Simulation summary

crystal	case	functional	remark	shortest bond from adsorbate Si to surface Ta [Å]
SiH3(NiPr2) on an otherwise clean Ta(110) surface	coverage 0.81 per nm², intact	rev-vdW-DF2	at best metastable, as a reacted form is lower in r2SCAN+rVV10	2.63